{"formula": "rhombohedral Y₃N₂", "sg": "R3̄m, No. 166", "xc": "DFT (PBEsol)", "formation energy per atom [eV/atom]": -1.46}